Simulation summary

| Crystal | System | Theory | Result |
|---|---|---|---|
| the gas-phase reaction MoOCl4 + HOSiH2OSiH2OH → MoO(OSiH2OSiH2OH)Cl3 + HCl | path: proton relay through the neighboring OH; second reactant: a molecular model of a pair of neighbouring silanols; surface modeled: silica | ωB97M-V//ωB97X-D3(BJ) | quantum tunnelling correction factor at 100 °C from the Eckart model for the highest transition state 1; quantum tunnelling correction factor at 200 °C from the Eckart model for the highest transition state 1; quantum tunnelling correction factor at 300 °C from the Eckart model for the highest transition state 1; quantum tunnelling correction factor at 400 °C from the Eckart model for the highest transition state 1 |
| the gas-phase ligand exchange MoI4 + Si2H6 → MoHI3 + SiH3SiH2I | - | ωB97M-V//ωB97X-D3(BJ) (ωB97X-V for some structures) | quantum tunnelling correction factor at 100 °C from the Eckart model for the highest transition state 1; quantum tunnelling correction factor at 200 °C from the Eckart model for the highest transition state 1; quantum tunnelling correction factor at 300 °C from the Eckart model for the highest transition state 1; quantum tunnelling correction factor at 400 °C from the Eckart model for the highest transition state 1 |
| reaction MoO2Cl2(g) + SiH2Cl2(g) → MoO2(SiHCl2)Cl(g) + HCl(g) | - | ωB97M-V//ωB97X-D3(BJ) | quantum tunnelling correction factor at 100 °C from the Eckart model for the highest transition state 1.2; quantum tunnelling correction factor at 200 °C from the Eckart model for the highest transition state 1.1; quantum tunnelling correction factor at 300 °C from the Eckart model for the highest transition state 1.1; quantum tunnelling correction factor at 400 °C from the Eckart model for the highest transition state 1.1 |
| gas-phase addition reaction of CrO2Cl2 with NH3 giving CrO(NH2)(OH)Cl2 | - | ωB97M-V//ωB97X-D3(BJ) | quantum tunnelling correction factor at 100 °C from the Eckart model for the highest transition state 2.2; quantum tunnelling correction factor at 200 °C from the Eckart model for the highest transition state 1.6; quantum tunnelling correction factor at 300 °C from the Eckart model for the highest transition state 1.4; quantum tunnelling correction factor at 400 °C from the Eckart model for the highest transition state 1.3 |
| metathesis reaction IrF6 + Zn(C2H5)2 → Ir(C2H5)F5 + Zn(C2H5)F in the gas phase | - | ωB97M-V//ωB97X-D3(BJ) | quantum tunnelling correction factor at 100 °C from the Eckart model for the highest transition state 1; quantum tunnelling correction factor at 200 °C from the Eckart model for the highest transition state 1; quantum tunnelling correction factor at 300 °C from the Eckart model for the highest transition state 1; quantum tunnelling correction factor at 400 °C from the Eckart model for the highest transition state 1 |
| gas-phase insertion Si(CH3)3(N(CH3)2) + SiH2 → CH3N(CH3)Si(CH3)2SiH2CH3 | - | ωB97M-V//ωB97X-D3(BJ) | quantum tunnelling correction factor at 100 °C from the Eckart model for the highest transition state 1.1; quantum tunnelling correction factor at 200 °C from the Eckart model for the highest transition state 1; quantum tunnelling correction factor at 300 °C from the Eckart model for the highest transition state 1; quantum tunnelling correction factor at 400 °C from the Eckart model for the highest transition state 1 |
| gas-phase H2O activation by RhCl(CO) through oxidative addition to yield RhH(OH)Cl(CO) | - | ωB97M-V//ωB97X-D3(BJ) | ratio of the Eckart tunneling-corrected to the uncorrected rate constant at 100 °C (highest TS, singlet pathway) 2; ratio of the Eckart tunneling-corrected to the uncorrected rate constant at 200 °C (highest TS, singlet pathway) 1.5; ratio of the Eckart tunneling-corrected to the uncorrected rate constant at 300 °C (highest TS, singlet pathway) 1.3; ratio of the Eckart tunneling-corrected to the uncorrected rate constant at 400 °C (highest TS, singlet pathway) 1.2 |
| the gas-phase reaction Si(CH3)3(NHSi(CH3)3) + Si(CH3)(OSiH3)3 → Si(CH3)4 + Si(CH3)3(NHSi(OSiH3)3) | second reactant: a molecular model of a methyl; surface modeled: a low-k organosilicate | ωB97M-V//ωB97X-D3(BJ) | quantum tunnelling correction factor at 100 °C from the Eckart model for the highest transition state 1.1; quantum tunnelling correction factor at 200 °C from the Eckart model for the highest transition state 1; quantum tunnelling correction factor at 300 °C from the Eckart model for the highest transition state 1; quantum tunnelling correction factor at 400 °C from the Eckart model for the highest transition state 1 |